We ran DFT-LDA on a 2D sheet of rhombohedral MoS2 (3 monolayers) (remark: doubtful) and found that its CBM depth below vacuum is 4.65 eV. When MoS2 (P63/mmc) is measured, the electron affinity is 4 eV.
We ran HSE06@PBE on a sheet of beta-MgCl2 [P-3m1] (2 layers) and found that its CBM depth below vacuum is 1.90 eV.
We ran DFT (PBE) on a (11-20) slab of magnesium tin arsenide MgSnAs2 [#160] (t_film = 6.5 Å) and found that its CBM depth below vacuum is 4.93 eV.
We ran r2SCAN+D3(BJ) on a sheet of β-GaSe [P63/mmc] (4 layers) and found that its CBM depth below vacuum is 3.90 eV. Experimentally, GaSe (phase not stated) has an electron affinity of 3.35 eV.
When a 2D sheet of 2H-WTe2 (2 monolayers) is calculated with revTPSS, the CBM depth below vacuum is 3.67 eV.
We ran r2SCAN+SOC on a (11-20) slab of SnCdSeTe [#160] (t_film = 4.3 Å) and found that its CBM depth below vacuum is 3.32 eV.
When a (11-20) slab of bismuth antimonide BiSb [#160] (t_film = 9.0 Å) is calculated with PBEsol+D3(BJ), the CBM depth below vacuum is 4.13 eV.
When a (001) slab of rutile GeO2 [#136] (t_film = 7.2 Å) is calculated with PBE+rVV10L, the CBM depth below vacuum is 6.43 eV.
When a (100) slab of sodium copper selenide NaCuSe [#129] (t_film = 10.1 Å) is calculated with DFT (PBEsol), the CBM depth below vacuum is 3.46 eV.
We ran r2SCAN+D3(BJ) on a 2D sheet of NbSeSBr2 [#12] (2 monolayers) and found that its CBM depth below vacuum is 4.37 eV.
We ran DFT (PBEsol) on the (0001) surface of SrCd2As2 [P-3m1] (22.0 Å film) and found that its CBM depth below vacuum is 4.00 eV.
We ran DFT (PBEsol) on a (11-20) slab of wurtzite AlP [#186] (t_film = 11.6 Å) and found that its CBM depth below vacuum is 4.05 eV.
When a (010) slab of yttrium thallium bromide YTlBr4 [#65] (t_film = 10.5 Å) is calculated with DFT (PBE), the CBM depth below vacuum is 3.50 eV.
We ran HSE06@PBE on a (001) slab of β-Li2SO4 (t_film = 8.0 Å) and found that its CBM depth below vacuum is 0.93 eV.
When a sheet of Sc2SeTe2 is calculated with DFT (PBEsol) (remark: doubtful), the CBM depth below vacuum is 4.78 eV.
We ran PBE+D3 on a sheet of In2TeSe [R3m] (3 layers) (remark: doubtful) and found that its CBM depth below vacuum is 3.87 eV.
When a (100) slab of thallium gallium selenide TlGaSe2 [#140] (t_film = 3.9 Å) is calculated with DFT (PBEsol), the CBM depth below vacuum is 4.39 eV.
When a neutral S vacancy in a sheet of gallium sulfide GaS (36-site supercell) is calculated with HSE06@PBE, the CBM depth below vacuum is 4.55 eV.
When a 2D sheet of Ga2TeSe is calculated with HSE06@PBE (remark: doubtful), the CBM depth below vacuum is 3.31 eV.
When a (100) slab of indium aluminum arsenide In2AlAs3 [#44] (t_film = 6.3 Å) is calculated with DFT-LDA, the CBM depth below vacuum is 4.79 eV.
When a 2D sheet of Hf4PtS8TeSe is calculated with DFT (PBE), the CBM depth below vacuum is 4.93 eV.
We ran DFT (PBEsol) on a (11-20) slab of lead zinc sulfide PbZnS2 [#160] (t_film = 7.8 Å) and found that its CBM depth below vacuum is 3.52 eV.
When a (11-20) slab of wurtzite CdS [#186] (t_film = 6.2 Å) is calculated with DFT (PBEsol), the CBM depth below vacuum is 4.05 eV. Experiment gives CdS (P63mc) an electron affinity of 4.5 eV (approximate value).
We ran DFT (PBE) on a (100) slab of SnSiO4 [#5] (t_film = 9.9 Å) and found that its CBM depth below vacuum is 6.92 eV.
We ran r2SCAN meta-GGA on the (100) surface of CsRbO2 [Imm2] (8.4 Å film) and found that its CBM depth below vacuum is 0.55 eV.
We ran PW91 on the (100) surface of GeSc2SeTe3 [Imm2] (5.7 Å film) and found that its CBM depth below vacuum is 4.13 eV.
We ran revPBE+D3(BJ) on a 2D sheet of 2H-SnS2 [#164] (5 monolayers) and found that its CBM depth below vacuum is 5.09 eV. Experimentally, SnS2 (P-3m1) has an electron affinity of 4.2 eV.
We ran HSE06@PBE on a (001) slab of theta-Al2O3 (t_film = 11.0 Å) and found that its CBM depth below vacuum is 3.40 eV. Measurements on Al2O3 (phase not stated) find an electron affinity of 1.92 eV.
We ran TPSS on the (0001) surface of β-Ge3N4 [P63/m] (4.6 Å film) and found that its CBM depth below vacuum is 5.50 eV.
When a (11-20) slab of cadmium zinc selenide CdZnSe2 [#156] (t_film = 12.4 Å) is calculated with DFT (PBE), the CBM depth below vacuum is 4.20 eV.
When a (11-20) slab of cadmium indium aluminum oxide CdInAlO4 [#160] (t_film = 5.0 Å) is calculated with DFT (PBE), the CBM depth below vacuum is 4.72 eV.
When a (11-20) slab of YInTeSe [#160] (t_film = 8.4 Å) is calculated with DFT (PBEsol), the CBM depth below vacuum is 3.33 eV.